DFT results

Compound  Symmetry  System  Functional  Remark  Result  expt.
wurtzite CdSe  P63mc  -  DFT-HSE06  -  computed Eg 1.5 eV  band gap 1.75 eV (wurtzite, 300 K)
HgI2Br  P1  -  rVV10  doubtful  directional harmonic mean hole mass ⟨1/mh*⟩⁻¹ 1.130 m_0  -
In2Al5P3As4  R3m  -  DFT-r2SCAN  without LO-TO splitting  top zone-centre optical mode 456 cm^-1  -
ScZn2  P6/mmm  -  DFT-PBEsol  -  density of electronic states g(E) within roughly 0.2 eV on either side of the Fermi level 0.710 states/eV per atom; Fermi velocity averaged over the Fermi surface 4.670 10⁵ m/s  -
Zn2Hg2Se2STe  Pm  -  PBE0  -  volume per atom 27 Å^3/atom  -
Bi7SbO12  P1  -  DFT (LDA)  doubtful: it includes the strain energy of another functional's geometry  ΔHf -1.5 eV per atom  -
YScAlN3  P3m1  -  DFT-r2SCAN  -  effective mass of electrons 0.31 m_0  -
Pd3In  Pm-3m  -  DFT-PBEsol  -  elastic stiffness coefficient c44 77.31 GPa; Poisson's ratio νH in the Hill approximation 0.371; polycrystalline longitudinal sound velocity 4.549 km/s; shear sound speed (polycrystalline) 2.058 km/s; elastic Debye temperature θD 276.2 K  -
SrCd2C3N6  C2/m  -  PET-OMAD-S (machine-learned potential)  -  volume per atom 14 Å^3/atom  -
SnGeSi  P3m1  +2% biaxial strain parallel to (0001)  DFT-HSE06  -  volume per atom 26 Å^3/atom  -
MoAs  P-6m2  -  HISS  -  density of electronic states g(E) within roughly 0.4 eV on either side of the Fermi level 0.313 states/eV per atom; frequency of the highest optical mode at Γ in the computed cell 323.0 cm^-1  -
Mg2Pb2SnS5  R3m  under uniaxial strain of -1.2% in the [0001] direction  DFT-HSE06  -  volume per atom 22 Å^3/atom  -
TaAu2  I4/mmm  -  DFT-PBEsol  -  lowest optical phonon frequency at Γ (imaginary shown as negative) 118.3 cm^-1  -
AlSbO4  P21/c  on the lattice of ScSbO4  DFT-r2SCAN  -  mean nearest-neighbour distance 2.022 Å; ⟨dNN⟩ (Al site, 6-fold coordination) 2.044 Å  -
Sc2AsS  C2/m  -  DFT-r2SCAN  -  unit cell dimension a 6.553 Å; cell length b 3.785 Å; unit-cell parameter c 6.544 Å; density 4.273 g/cm3; mean nearest-neighbour distance 2.671 Å; avg. distance from As to its 6 NNs 2.679 Å  -
FeCo2Pt  P4/mmm  -  DFT-PBEsol  -  density of electronic states g(E) within roughly 0.2 eV on either side of the Fermi level 1.020 states/eV per atom; Fermi velocity averaged over the Fermi surface 3.234 10⁵ m/s; degree of spin polarisation around EF -45.48 %; Hill-averaged shear modulus GH 112.1 GPa; isotropic Young's modulus in the Voigt–Reuss–Hill (VRH) scheme 288.4 GPa; elastic stiffness coefficient c11 318.1 GPa  -